First-principles data

the gas-phase protolysis Ti(NH2)CpCl2 + NH3 → Ti(NH2)2CpCl + HCl was studied in transition-state theory with Eckart tunneling on PW6B95-D3(BJ)//ωB97X-D3(BJ) (remark: the same calculation in ωB97M-V missed its lab check on rates), where its log10 of the bimolecular rate constant in cm³/(molecule·s) at 100 °C (high-pressure limit) equals -23.3, its log10 of the bimolecular rate constant in cm³/(molecule·s) at 200 °C (high-pressure limit) equals -21.2, its log10 of the bimolecular rate constant in cm³/(molecule·s) at 300 °C (high-pressure limit) equals -19.8 and its log10 of the bimolecular rate constant in cm³/(molecule·s) at 400 °C (high-pressure limit) equals -18.9.
When Co (phase not stated) is measured, the work function is 5 eV (typical literature value). Within r2SCAN+rVV10 on rescaled PBEsol geometries, a (2-1-10)-oriented surface of Co in P6_3/mmc, hexagonal (unreconstructed, terrace ending in a close pair of planes, vicinal to (10-10), lowest-energy edge termination in PBEsol, whose least coordinated atom is Co with 7 neighbours) (remark: not checked against measurements) is found to have a work function Φ of 4.58 eV.
Within LAK on r2SCAN geometries, an O atom (bonded to 2 Ga and 1 Zn; 3.84 Å from the defect) at an O vacancy holding one H (charge -1; as H on metal; the missing O was bonded to 2 Ga and 1 Zn; nearest metals Ga at 1.2 Å, Ga at 1.7 Å, Zn at 2.7 Å, Ga at 3.5 Å and Zn at 3.6 Å) in amorphous Ga-Zn oxide (Ga:Zn = 1:1) (remark: such values missed their lab check; a learned potential made the glass; metals trap two of the electrons) is found to have a ¹⁷O QCC (C_Q) of 4.98 MHz.
Within r2SCAN on HSE06 geometries, a Sn–Se defect pair (SnSi–SeSi) in diamond cubic Si in Fd-3m, cubic (charge +1, spin 1/2, about C3v symmetry, nucleus: Si with 4 Si at 2.35 to 2.36 Å, 3.87 Å from the atom with the most spin, mean of 3 alike) (remark: probably depends on the cell's size; the isotropic part lacks core polarization) is found to have an isotropic hyperfine interaction with the ²⁹Si nucleus of -8.43 MHz and an anisotropic ²⁹Si hyperfine constant b (A∥ = a + 2b) of -0.69 MHz.
The reaction Sn* + 4 F* + 2 Htfac(g) → Sn vacancy + SnF2(tfac)2(g) + 2 HF(g) (tfac = trifluoroacetylacetonate) at a top Sn atom (originally bonded to 5 O and 1 F) on fluorinated rutile SnO2(110), with 9.3 F per nm² (1.29 nm² cell) was studied in rev-vdW-DF2//r2SCAN+rVV10 (remark: r2SCAN+rVV10 missed its lab check on which materials etch; sensitive to the slab's thickness), where its ΔE_rxn per atom removed (overall reaction) equals 4.07 eV.
Within r2SCAN-D4/SMD//B3LYP-D4, the aqueous cleavage of the Si-N bond of Si(NH2)2(OH)-NHSiH3 (a cluster model of silicon nitride) by acid hydrolysis with H3O⁺ (2 further explicit waters, etchant at 1 mol/L, associative path) (remark: this method missed its lab check) is found to have a free energy of the pre-reaction complex with respect to the isolated reactants at 25 °C of -32.9 kJ/mol, a Gibbs free energy of the first transition state (Si-O bond formation) relative to the separated reactants at 25 °C of -11.0 kJ/mol, a ΔG for forming the first intermediate, an adduct, from the separate reactants at 25 °C of -25.3 kJ/mol, a G_rel of the 2nd TS (3 H transfers, T = 25 °C, zero at isolated reactants) of -25.2 kJ/mol, a relative free energy at 25 °C of the adduct formed as the second intermediate, with the sum of the isolated reactants set to zero of -80.9 kJ/mol and an Int3 adduct free energy vs. free reactants (25 °C) of -42.1 kJ/mol.
An ordered monolayer of the carboxylic acid C13H10O2 (R-COOH → RCOO* + ½ H2, R = biphenyl-4-yl) on bare NiAl(110) surface (3.46 molecules per nm², 2 per cell) was studied in optB88-vdW on rev-vdW-DF2 geometries (remark: this kind of calculation missed its lab check; such changes were mostly too negative; noisy by about 0.05 eV), where its work function shift relative to the uncoated surface equals -1.74 eV.
Within r2SCAN+rVV10//rev-vdW-DF2, IrCl3(ads) → IrCl2(ads) + Cl(ads) on Ir(111) at a B precoverage of 21.3 nm⁻² (1.03 nm² cell) (remark: the same calculation in rev-vdW-DF2 missed its lab check on clean surfaces' barriers; the surface itself rearranges; it may split as it lands; the barrier may be too high, as the path starts above the reactants' lowest state; the saddle has no imaginary mode on a rigid slab; the search may have missed a lower arrangement of the layer) is found to have a transition-state energy relative to the adsorbed reactant of 0.41 eV.
the gas-phase protolysis Sc(Me-amd)3 + CH3OH → Sc(Me-amd)2(CH3O) + HMe-amd (HMe-amd: N,N'-dimethylacetamidine, Me-amd: N,N'-dimethylacetamidinate) was studied in ωB97M-V//ωB97X-D3(BJ), where its Eckart κ(T) for the highest transition state at T = 100 °C equals 1, its Eckart κ(T) for the highest transition state at T = 200 °C equals 1, its Eckart κ(T) for the highest transition state at T = 300 °C equals 1 and its Eckart κ(T) for the highest transition state at T = 400 °C equals 1.
Within r2SCAN on r2SCAN+rVV10 geometries, intact adsorbed SiHCl3 on hydroxylated monoclinic ZrO2(-111) surface (4.5 bridging OH/nm²) (coverage 0.75 per nm²) (remark: at best metastable, as a reacted form is lower; a bond of the surface opens) is found to have a ΔE_vac relative to the adsorbate-free surface of 1.00 eV.
Within r2SCAN on r2SCAN+rVV10 geometries, an S atom (in ClHSSb; bonded to H and Sb; accepting an H bond from O) of the adsorbed product of the step O-SbCl2* + H2S → O-SbCl(SH)* + HCl (earlier: SbCl3 binds at O-H and loses Cl as HCl) on (101)-oriented α-cristobalite SiO2 with a single-silanol surface concentration of 4.9 × 10¹⁴ cm⁻² (coverage 0.61 per nm²) (remark: the product may have lower forms) is found to have a S Bader charge (ground state) of -0.41 e.
diffusion of tungsten in bulk rhodium was studied in RPBE (remark: the same calculation in r2SCAN missed its lab check), where its activation enthalpy of diffusion, including any defect formation enthalpy equals 3.90 eV.
Within r²SCAN, an O atom (bonded to 3 In and 1 Zn; 2.90 Å from the defect) at interstitial H (charge -1; as a hydroxyl; nearest metals Zn at 2.3 Å, Zn at 2.6 Å, In at 2.7 Å, In at 2.9 Å and In at 2.9 Å) in amorphous In-Ga-Zn-O (In:Ga:Zn = 5:1:6) (remark: such values missed their lab check; a learned potential made the glass; it may ionize in a larger cell; metals trap two of the electrons, and in HSE06 such forms are almost never as stable as charge +1; includes a lasting rearrangement of the glass) is found to have a ¹⁷O QCC (C_Q) of 3.41 MHz and an electric field gradient asymmetry parameter of 0.30.
Be on Al's site next to a vacancy of N in wurtzite AlN in P63mc (net spin 1 μB at charge +1 and 0 μB at charge 0) was studied in r²SCAN, where its mass-weighted structural difference ΔQ = (Σ m_i ΔR_i²)^½ between charge states +1 and 0 equals 2.23 amu^½ Å and its largest shift in atomic position between the relaxed +1 and 0 charge states equals 0.31 Å.
The reaction Si-O + H2 → Si-H + H-O of one molecule with one Si-O bond in a-SiOₓ (x = 1.75, Si40O70 model) (at one 1.65 Å bond picked for a low transition state, with the attacked Si bonded to 2 O and 2 Si, and the leaving O to 2 Si at an angle of 146° to the bond) was studied in r2SCAN on r2SCAN+rVV10 geometries (remark: not checked against measurements; the glass is a bond-switching model), where its insertion energy of the intact molecule from the gas phase to a site beside the bond in the empty glass equals -0.01 eV.
Within DD-RSH-CAM, Gd on Zn's site in MgZnO2 in Pmc21 (an ordered alloy) is found to have a closest gadolinium–oxygen distance, charge state +1 of 2.14 Å and an off-center distance of the Gd dopant, charge state +1 of 0.10 Å.
diffusion of the interstitial C along the coincidence interface of NiAl(110) with O-terminated α-quartz SiO2(0001) (matched at 15:8 surface cells, rotated by 30°, SiO2 strained by 2.9% and 0.8%) was studied in GGA-PBEsol (remark: the same calculation in r2SCAN missed its lab check; an idealized interface; some host atoms leave their sites in the lowest form), where its ΔE_seg (reference: same defect in bulk NiAl, negative = segregation favored) equals -2.10 eV.
NO* on Si/Ti-terminated Ti5Si3(0001) (1.44 nm² cell) was studied in optB88-vdW//rev-vdW-DF2 (remark: not checked against measurements; the surface itself rearranges; at best metastable in rev-vdW-DF2; the program warned about an electronic state; may be far too high, as forms that rebuild the surface were set aside), where its integral adsorption energy per adsorbate at 9.0 nm⁻² (negative if bound) equals -2.64 eV.
The reaction NH3(g) → NH2* + H* (dissociative adsorption; NH2 goes to the Ga atom and H to the N atom) at two bonded surface atoms (bare Ga and bare N) on adsorbate-free GaN(10-10) at an in-plane lattice strain of +1.5% (1.35 nm² cell) was studied in transition-state theory on r2SCAN+rVV10 (remark: this method missed its lab check on barriers), where its log10 k (s⁻¹) for barrier crossing from the adsorbed state, 700 °C equals 9.6, its log10 k (s⁻¹) for barrier crossing from the adsorbed state, 900 °C equals 10.2 and its log10 k (s⁻¹) for barrier crossing from the adsorbed state, 1100 °C equals 10.7.
An O atom (bonded to 2 In and 1 Ga; 3.63 Å from the defect) at an O vacancy holding two H (charge 0; as two H on metals; the missing O was bonded to 3 In and 1 Ga; nearest metals Ga at 2.1 Å, In at 2.2 Å, In at 2.2 Å, In at 2.3 Å and In at 3.6 Å) in amorphous indium gallium oxide with an atomic In:Ga ratio of 3:1 was studied in r²SCAN (remark: not checked against measurements; a learned potential made the glass; with the core hole its sign may differ), where its initial-state O 1s core-level binding energy shift relative to the O average in the defect-free film equals -0.11 eV and its initial-state chemical shift of the O 1s XPS binding energy from the same atom's defect-free value equals 0.00 eV.
An In atom (bonded to 6 O; 2.71 Å from the defect) at interstitial H (charge +1; as a hydroxyl; nearest metals Zn at 2.6 Å, In at 2.6 Å, In at 2.7 Å, In at 2.7 Å and In at 2.8 Å) in amorphous In-Ga-Zn-O (In:Ga:Zn = 5:1:3) was studied in r²SCAN (remark: not checked against measurements; a learned potential made the glass; without the cell's charged background, about 0.2 eV higher per unit of positive charge; with the core hole its sign may differ), where its initial-state In 1s core-level binding energy shift relative to the In average in the defect-free film equals -0.35 eV and its initial-state chemical shift of the In 1s XPS binding energy from the same atom's defect-free value equals 0.12 eV.
TiSi2 (Strukturbericht C54), (131) twin boundary, Mo on Si site (most stable site, one solute atom per 0.73 nm², with a the shortest axis and c the longest) was studied in r²SCAN, where its shortest Mo–Si interatomic distance involving the solute equals 2.41 Å, its shortest Mo–Ti interatomic distance involving the solute equals 2.71 Å, its Q_Bader(Mo solute) equals -0.02 e and its Mo solute Voronoi volume equals 14.8 Å³.
Within rev-vdW-DF2, the reaction Si3H8* + F* → SiH3SiH2SiH2* + HF* on Si-terminated IrSi(011) (axes b < a < c) precovered with 5.1 F per nm² (1.57 nm² cell) (remark: not checked against measurements; an adsorbed state may be short-lived; it may split as it lands; the surface itself rearranges; the layer rearranges into a higher form than its reference, and a lower one may exist) is found to have a ΔE of reaction with adsorbates at infinite separation of -1.00 eV.
Within collision theory for hard spheres 5 Å across, the gas-phase insertion pathway from RuF5 + SiCl2 to Ru(SiCl2F)F4 (remark: not checked against measurements; no saddle was found, and the real rate may be far lower; may be far slower at low pressure) is found to have an upper bound on log10(k_∞/cm³ molecule⁻¹ s⁻¹) at 100 °C of -9.6, an upper bound on log10(k_∞/cm³ molecule⁻¹ s⁻¹) at 200 °C of -9.5, an upper bound on log10(k_∞/cm³ molecule⁻¹ s⁻¹) at 300 °C of -9.5 and an upper bound on log10(k_∞/cm³ molecule⁻¹ s⁻¹) at 400 °C of -9.4.